Simulation summary

* gas-phase dissociative electron attachment e⁻ + YH(NMe2)2 → Y(NMe2)2 + H⁻: ωB97M-V//ωB97X-D3(BJ) (remark: not checked against measurements) 0 K thermochemical limit for the reaction 2.40 eV
* isolated slab with 6 metal-atom layers built from bulk P42/nmc ZrO2 in the (101) orientation, indexed on a 3.6 × 3.6 × 5.2 Å cell, bare, doped with 1 Sn for Zr per 45 Å² cell, dopants in the outermost cation layer: r2SCAN+rVV10 (remark: not checked against measurements; the k-mesh can miss a band edge) ionisation potential of the dopant-side surface 7.13 eV, energy from the valence band maximum to the vacuum level at the far face 7.14 eV, E_vac − E_CBM at the surface near the dopants 3.28 eV, E_EA at the face opposite the dopant side 3.29 eV, calculated band gap (counting any surface states) 3.85 eV
* bare W(110) surface, C atom (bonded to 2 H and 2 C) of intact adsorbed butanal, coverage 0.88 per nm²: RPBE ΔSCF on r2SCAN+rVV10 geometries (remark: its lab check passed, but had no case like this) C 1s core-level binding energy relative to E_F (calibrated against one experimental peak) 285.06 eV
* CuAu-ordered GaAlAs2 (P-4m2), Ir on Ga's site, an ordered alloy: HSE06 hybrid DFT (remark: spin-orbit coupling matters here, and is left out; less sure for a partly filled d or f shell; a charge may not be stable) ε(2+/1+) − E_v 0.19 eV, E_c − ε(2+/1+) 1.66 eV
* wurtzite GaN (P63mc), Os on Ga's site, charge 0, spin 1/2, about Cs symmetry, nucleus: Ga with 4 N at 1.95 to 1.96 Å, 3.19 Å from the atom with the most spin, mean of 2 alike: PBEsol on HSE06 geometries (remark: the isotropic part lacks core polarization) Fermi contact term for ⁶⁹Ga 6.40 MHz, dipolar hyperfine coupling T(⁶⁹Ga) (A∥ = A_iso + 2T) -0.72 MHz
* initially bare Ge(100), with buckled dimers (p(2×2)), then modified (added O: 18.8 per nm²), recoil ejection of GeO from the surface, kick along the outward normal to the group GeO as a whole with ligands that it shared with its neighbours, which has 3 Ge-O and 1 O-Ge bonds to the surface and whose Ge lies 1.11 Å below the highest atom, 1.28 nm² cell at 0 K, one trajectory after a recoil of 18.21 eV, the departing fragment being the kicked atoms with any ligands that hung on them, less any that have broken away: r2SCAN molecular dynamics largest surface-ward force on the departing fragment 6.49 eV/Å, rise of the departing fragment at the greatest force 1.28 angstrom
* transition state of the gas-phase reaction Hf(MeCp)2(CH3)2 + SiF(OH)(OSiH3)2 → Hf(OSiF(OSiH3)2)(MeCp)(CH3)2 + MeCpH, singlet path; second reactant: a molecular model of a silanol beside a fluoride; surface modeled: silica; MeCpH: 1-methylcyclopentadiene: ωB97X-D3(BJ) r_H–C (forming bond) 1.41 angstrom, Mayer bond index for the forming H-C bond 0.47
* isolated Mo adatom on Al(111) under 1.5% biaxial tensile strain: transition-state theory on r2SCAN+rVV10 (remark: not checked against measurements; a lower route may have been missed; functionals disagree on its spin; the prefactor is assumed, and may be tenfold off) surface exchange rate per path for the adatom at 25 °C 3.9e+08 s⁻¹, surface exchange rate per path for the adatom at 100 °C 2.4e+09 s⁻¹, surface exchange rate per path for the adatom at 250 °C 1.9e+10 s⁻¹, surface exchange rate per path for the adatom at 400 °C 6.2e+10 s⁻¹